Ba₃TeSe₂ (P-3m1) by HSE => calculated least direct gap 2.74 eV, calculated band gap with spin-orbit coupling 2.16 eV, calculated least direct gap with spin-orbit coupling 2.57 eV
BaSn₃S₆ (P2₁/m) by HSE => calculated least direct gap 1.44 eV, calculated band gap with spin-orbit coupling 1.14 eV, calculated least direct gap with spin-orbit coupling 1.44 eV
MgAu₂HF₁₁ (P2₁/c) by HSE => calculated least direct gap 4.09 eV, calculated band gap with spin-orbit coupling 3.92 eV, calculated least direct gap with spin-orbit coupling 3.92 eV
C₁₆H₁₄N₂O₄S (P2₁) by r2SCAN+rVV10 => calculated least direct gap 3.48 eV